Calculated properties

With MS1, we obtain for As incorporated on the Au sublattice in Ni2AuSn4 in R-3m (1 in 4) a density of states within about 0.4 eV of the Fermi level of 0.375 states/eV per atom.